DFT results

| Crystal | Symmetry | Theory | Result |
|---|---|---|---|
| Zr4C2Te | R-3m | r²SCAN | N(E_F) with SOC 0.34 per eV per atom |
| La2Pt3AuGa4 | No. 115 | r²SCAN | N(E_F) with SOC 0.62 per eV per atom |
| Mg8Ir | I4/mmm | r²SCAN | N(E_F) with SOC 0.33 per eV per atom; E_coh (SOC) 2.32 eV per atom |
| CeNpN3 | No. 62 | r²SCAN | N(E_F) with SOC 0.58 per eV per atom |